formula, space group, system, method, remark, line energy (core and elastic parts) [eV/Å]
GaAs, F-43m, "perfect 0° (screw) dislocation, 1/2⟨110⟩ dislocation, line along ⟨110⟩, most stable core structure found, dipole array with a core–core distance of 20 Å", dielectric-dependent r2SCAN hybrid on r2SCAN geometries, "not checked against measurements; a split core, whose energy depends on the cell; the lowest core is split in two, so its energy depends on the cell", 0.792